BEEF-vdW predicts that Sn3Pb3SeSTe4 (Pm, monoclinic) (1:1 superlattice) (remark: doubtful) has a hole mass (harmonic mean over directions) of 0.159 m_e. MACE-MPA-0 (machine-learned potential) gives FePdNi4 (P-3m1) (1 + 1 superlattice) a bulk modulus of 193 GPa. Measurements on Cu3Sn (Pmmn) find a formation enthalpy of -32.8 kJ/mol (orthorhombic Cu3Ti type). r²SCAN+D3(BJ)-ATM predicts that Cu3Ti-type Cu3Sn (remark: doubtful: it includes the strain energy of another functional's geometry) has a formation energy of 0.0 eV/atom. GGA-PBEsol gives CoPdMnNi (R-3m, rhombohedral) (2:2 superlattice) a magnetic moment of 0.8 μB/atom. GGA-PBEsol gives MnVFeSi (Pmm2) (2 + 2 superlattice) (remark: doubtful) a density of 6.910 g/cm³, a mean distance to the nearest neighbour of 2.436 Å, a lattice constant a of 3.991 Å, a lattice constant b of 4.024 Å, a lattice constant c of 5.680 Å and a mean distance from Mn to its 8 nearest neighbours of 2.460 Å. GGA-PBEsol predicts that Pd2AlSn (Pmc2_1, orthorhombic) (1:1 superlattice) has a density of states within about 0.4 eV of the Fermi level of 0.278 states/eV per atom and a highest zone-centre vibration of the computed cell of 325.2 cm⁻¹. MACE-MPA-0 (machine-learned potential) gives ZrTiPt2Ni2Cd2 (P-4m2, tetragonal) (1:1 superlattice) a bulk modulus of 150 GPa. GGA-PBEsol gives MgPb2SnS4 (C2/m, monoclinic) (remark: doubtful: the gap is so narrow that the bands may be inverted) an electron effective mass of 0.25 m_e. PET-MAD-S 1.6 (machine-learned potential) predicts that TlInSb4 (P6/mmm, hexagonal) (1:1 superlattice) has a formation energy of 0.1 eV/atom. PBEsol+D3(BJ) predicts that Ba2CuAgSb2 (P-6m2) (1 + 1 superlattice) has a volume of 28 Å³/atom. DFT-LDA gives SrYLuH8 (Pmm2, orthorhombic) (2:2 superlattice) (remark: doubtful: it includes the strain energy of another functional's geometry) a formation energy of -0.5 eV/atom. GGA-PBEsol gives CaSn2S3 (P-3m1, trigonal) an electron effective mass of 0.19 m_e.